At the SevenNet-l3i5 (machine-learned potential) level, LaMoCuAl<sub>5</sub> [C2] shows an average volume per atom of 18.9 Å³ per atom.

At the WC level, VRu<sub>2</sub>Ni [P4/mmm] shows a density of states N(E) averaged over approximately E<sub>F</sub> ± 0.4 eV of 0.841 states/eV per atom.

According to LDA, the (1 1 0) facet of Cs<sub>2</sub>Rh<sub>2</sub>NiS<sub>4</sub> [Fmmm] (5.1 Å thick film) has a magnetic moment of 0.09 μB per atom.

According to r2SCAN, the (0 0 1) facet of RuInO<sub>4</sub> [P2/c] (7.8 Å thick film) (remark: not the ground state) has a conduction band minimum below the vacuum level of 5.39 eV.

At the HSE06 level, Sn<sub>4</sub>SeS<sub>3</sub> [Cm] (remark: doubtful: it includes the strain energy of another functional's geometry) shows an excess enthalpy over a mechanical mixture of Cmcm SnSe and Cmcm SnS of -0.741 meV/atom.

According to r2SCAN, the (11-20) facet of YScCS [R3m] (8.9 Å thick film) has a ⟨d<sub>NN</sub>⟩ of 2.335 angstrom, a slab thickness d between the centres of the outermost atoms of 7.665 angstrom and a separation of the closest pair of atoms of 2.174 angstrom.

At the r2SCAN level, IrNiSi [F-43m] shows an average volume per atom of 13.4 Å³ per atom.

At the PBEsol+DMFT level, VRhSb [F-43m] shows a max. long-lived d moment (PM state) of 1.216 μB and a largest instantaneous d-electron local moment of 2.228 μB.

At the r2SCAN level, the (0 0 1) facet of iron trialuminide [P4<sub>2</sub>/mnm] (12.6 Å thick film) shows a surface energy per unit area of 2.29 J m-2.

At the PBEsol level, the (1 0 0) facet of tetragonal double perovskite Cs<sub>2</sub>AgAuCl<sub>6</sub> (14.4 Å thick film) shows a surface energy per unit area of 0.15 J m-2.

According to HSE06, Sb at the Te position in InBiTe [Pnma] (12.5% Sb-doped) (remark: doubtful) has a calculated width of the largest electronic gap close to E<sub>F</sub> of 0.662 eV, a net magnetic moment of the simulation cell (spin only) of 0.000 μB and a largest single-site spin moment (m<sub>max</sub>) of 0.000 μB.

At the LAK level, neutral antisite Mg on the Zn sublattice in Mg<sub>7</sub>Zn [P3m1] (72-atom supercell, Mg-rich conditions) (remark: doubtful: it includes the strain energy of another functional's geometry) shows a formation energy E<sub>f</sub> of 0.00 eV.

At the SevenNet-0 (machine-learned potential) level, Cl at the I position (site 2 of 2) in a sheet of Bi<sub>2</sub>SSeI<sub>2</sub> (on 1 of 12 sublattice sites) shows a ΔE<sub>sub</sub> of -0.64 eV.

According to HSE06, the (001) surface of WRh3 [Pmmn] (9.5 Å film) has a WF of 4.99 eV.

At the r2SCAN level, the (001) surface of V3Cu2 [I4/mmm] (20.6 Å film) shows a WF of 4.57 eV.

According to TPSS, a sheet of SnFBr [P21/m] (3 layers) (remark: doubtful: the cells may differ in a second way, such as a distortion that only some of them made, so their differences needn't come from the stated change) has an ionization potential (IP) of 5.54 eV.

At the PBEsol level, SrIrCoSi<sub>2</sub> [I-4m2] shows a density of states N(E) averaged over approximately E<sub>F</sub> ± 0.2 eV of 0.354 states/eV per atom.

According to r2SCAN+D3(BJ), ScPdAuZn [F-43m] has an average volume per atom of 16.2 Å³ per atom.

According to r2SCAN, Ga<sub>8</sub>Al<sub>4</sub>As<sub>2</sub>BiSb<sub>9</sub> [Pm] (near configuration) has a pair association energy (negative favors association) of -0.006 eV.

According to BEEF-vdW, the (10-10) facet of Sc<sub>3</sub>RuRh<sub>2</sub>Ga<sub>3</sub> [P-62m] (6.3 Å thick film) (remark: doubtful: it includes the strain energy of another functional's geometry) has a surface energy per unit area of 1.60 J m-2.

According to r2SCAN+SOC, the (0001) facet of Mg<sub>2</sub>RuSn [P6<sub>3</sub>/mmc] (8.6 Å thick film) has a density of states N(E) averaged over approximately E<sub>F</sub> ± 0.2 eV of 0.578 states/eV per atom.

At the optPBE-vdW level, Pb at the Ag position in Ti<sub>2</sub>Ag [I4/mmm] (on 1 of 9 sublattice sites) shows a ΔE<sub>sub</sub> of 0.33 eV.

According to PBEsol+D3, MgCd4Te5 [R3m] has an average electron effective mass of 0.07 m₀.

At the PBEsol level, the (1 1 0) facet of Cr<sub>3</sub>GaC [Cmcm] (5.4 Å thick film) (remark: doubtful: differences from other cells or methods may come from unequal k-meshes, smearings or other settings) shows a largest single-site spin moment (m<sub>max</sub>) of 1.253 μB.